Sc2Hf3Ti7N12 (space group #164) | r2SCAN | energy above competing phases 46 meV/atom | cohesive energy 6.84 eV/atom | states at Fermi level 0.37 per eV per atom
BiSn3Se4Br (space group #8) | r2SCAN, of the electrons alone, at long wavelengths | birefringence 0.650 | refractive index 4.222